Simulation summary

dissociation of adsorbed Al(CH3)3F into Al(CH3)3* and F* on Al-terminated Al3Ti(110)
functional: optB88-vdW//rev-vdW-DF2
remark: this method puts whole depositions too far uphill
reaction energy (each species adsorbed separately): 0.23 eV

surface step SiCH3* + H* → CH4* + Si* over Si-terminated Mo3Si(110)
functional: r2SCAN+rVV10//rev-vdW-DF2
remark: not checked against measurements
reaction energy (each species adsorbed separately): -0.01 eV

porous carbon-doped oxide (SiCOH) with a methyl-to-silicon ratio of 2:3 (Si27C18O45H54 supercell), reaction Si-CH3 + H2 → Si-H + CH4 of one molecule with one Si-CH3 bond, attack on Si bonded to 3 O and 1 C, cleaving one 1.84 Å bond to C that carries 3 H and 1 Si, at 110°, 111° and 111° to that bond, site chosen for low TS energy
functional: rev-vdW-DF2 on r2SCAN+rVV10 geometries
remark: the same calculation in r2SCAN+rVV10 missed its lab check on reaction energies; the glass is a bond-switching model
reaction energy (from the free gas and the empty glass, with the by-product removed to the gas, negative if favourable): -0.07 eV

reaction Ru(Me-amd)* + O* → Ru* + CH3NC(CH3)(O)NCH3* on Ru(10-11), Me-amd: N,N'-dimethylacetamidinate
functional: optB88-vdW//rev-vdW-DF2
remark: this method puts whole depositions too far uphill
reaction energy (each species adsorbed separately): 0.83 eV

SiH2(a) → SiH(a) + H(a) on the Si-terminated (111) face of TiSi2, Strukturbericht C54
functional: RPBE//rev-vdW-DF2
remark: not checked against measurements
reaction energy (each species adsorbed separately): 0.04 eV

α-cristobalite SiO2(101) with 4.9 single silanols per nm², etch step (*O)3Zr(OH) + HF(g) + H2O(g) → (*O)3ZrF + H2O(g) + H2O(g) (HF replacing OH, with H2O as the proton's relay; Zr in place of the reacting Si atom), 1.63 nm² cell
functional: RPBE//r2SCAN+rVV10
remark: not checked against measurements
reaction energy (from the separated reactants to the separated products): -0.69 eV
reaction energy (from the separated reactants to the adsorbed products, before desorption): -1.28 eV
desorption energy of both gaseous products: 0.59 eV

CH3CH2OH + Cl → CH3CH2O + HCl reaction with all species adsorbed on W(110)
functional: optB88-vdW//rev-vdW-DF2
remark: not checked against measurements
reaction energy (each species adsorbed separately): 0.81 eV

the reaction SiHN(CH3)2* → N(CH3)2* + SiH* on Mo(321)
functional: rev-vdW-DF2
remark: not checked against measurements
reaction energy (each species adsorbed separately): -0.75 eV

H-transfer step from adsorbed CCCHCHO to the Cu(111) surface, CCCHCHO* → CCCHCO* + H*
functional: RPBE//rev-vdW-DF2
remark: not checked against measurements
reaction energy (each species adsorbed separately): 0.99 eV

bare Si0.75Ge0.25(001)-2×1 surface, epitaxially strained to silicon (−1.0%), reaction Al (adatom) + Si (top layer) → Al (top layer) + Si (adatom) (an adatom's exchange into the top layer), 2.36 nm² surface cell
functional: HSE06-D3(BJ)//r2SCAN+rVV10
remark: not checked against measurements; one random arrangement of the alloy
reaction energy: 0.24 eV

Si0.5Ge0.5(100)-(2×1), with one F on each dimer atom, etch step (*Ge)2(*GeF)SiF + F(g) → (*Ge)2SiF2 + *GeF• (F• breaking the Si-Ge dimer bond, from the Si side), initial bond lengths at one Si site: Si–F 1.59 Å, Si–Ge 2.38, 2.39, 2.46 Å, cell area 1.22 nm²
functional: HSE06-D3(BJ)//r2SCAN+rVV10
remark: not checked against measurements; one random arrangement of the alloy
reaction energy (from the separated reactants to the product): -4.20 eV

amorphous Al2O3 film surface with an areal OH density of 7.2/nm², reaction [C2H2N3]* + Mo(CO)6 → [C2H2N3]Mo(CO)5* + CO at a full inhibitor layer of 1,2,4-triazole (bound by triazole + OH* → C2H2N3* + H2O; 2.7 per nm²), less one molecule per cell,, 1.11 nm² supercell
functional: HSE06-D3(BJ)//r2SCAN+rVV10
remark: not checked against measurements; one patch of a glass that a learned potential made; the separated products may be too high; the slab has a lower form
reaction energy (from the separated reactants to the separated products): 0.12 eV

reaction AlH(N(CH3)2)2* → AlH(N(CH3)2)* + N(CH3)2* on Al-terminated RuAl(100)
functional: r2SCAN+rVV10//rev-vdW-DF2
remark: this method puts whole depositions too far uphill
reaction energy (each species adsorbed separately): 1.21 eV

amorphous Ta2O5 with 4.7 OH per nm², reaction O-H* + MoO2Cl2 → O-MoO2Cl* + HCl at a full inhibitor layer of (dimethylamino)trimethylsilane (bound by SiMe3(NMe2) + H* → SiC3H9* + C2H7N; 3.9 per nm²), 1.27 nm² cell
functional: HSE06-D3(BJ)//r2SCAN+rVV10
remark: not checked against measurements; one patch of a glass that a learned potential made; the slab has a lower form
reaction energy (from the separated reactants to the separated products): 1.03 eV

the reaction CHCO* → CHC* + O* on Rh(211)
functional: optB88-vdW//rev-vdW-DF2
remark: not checked against measurements
reaction energy (each species adsorbed separately): -0.32 eV

hydrogen-terminated silicon (110) with one Si-H bond per top-layer atom, etch step (*Si)(*SiH)SiH2 + H(g) → (*SiH)SiH3 + *Si• (H• breaking the Si-Si back bond; once the site has reacted with 1 H2), 1.25 nm² surface cell
functional: RPBE//r2SCAN+rVV10
remark: not checked against measurements
reaction energy (from the separated reactants to the product): -1.58 eV